the scandium rhenium antimonide Sc<sub>6</sub>ReSb<sub>2</sub> (#189) was studied in GGA-PBE, where its net moment equals 0.00 μB/atom.